Simulation summary

Crystal	Space group	Case	Method	Remark	²⁷Al C_Q [MHz]	Spin density integrated over the atom's Voronoi cell [electrons]
wurtzite aluminum nitride	P63mc	(O_{N} + Zr_{Al}) complex, charge +1, spin 1/2, about Cs symmetry, nucleus: Al with 4 N at 1.86 to 1.90 Å, 3.19 Å from the atom with the most spin, mean of 2 alike	r2SCAN on HSE06 geometries	-	-2.68	0.006
theta-alumina	-	(N_{O} + N_{O}) complex, charge +1, spin 1/2, on the O site with 3 Al at a mean 1.79 Å and the O site with 3 Al at a mean 1.79 Å, about C2h symmetry, nucleus: Al with 5 O at 1.85 to 2.00 Å and 1 N at 2.04 Å, 2.04 Å from the atom with the most spin, mean of 2 alike	DD-PBE0 on HSE06 geometries	this charge is never the stable one	2.63	-0.002